Calculated properties

| compound | symmetry | system | functional | remark | closest argon–germanium distance, charge state +2 [Å] |
|---|---|---|---|---|---|
| α-quartz GeO2 | P3121 | argon interstitial defect | DFT (r2SCAN) | the guest may have taken a host atom's site | 2.83 |